DFT results

compound; symmetry; system; functional; result
RuLaGe3; Pm-3n, no. 223; (210) surface plane; r2SCAN; surface formation energy 1.10 J/m2
Hf2GeN4; Fd-3m, no. 227; -; PBEsol; bulk elastic modulus 221 GPa
Hf8PdGe4Te8; P3m1, no. 156; -; r2SCAN; "shear elastic modulus 19 GPa; modulus of elasticity 50 GPa"
Ta16PtZn7O48; C2/m, no. 12; spin polarisation off; r²SCANh; calculated band-gap energy 2.45 eV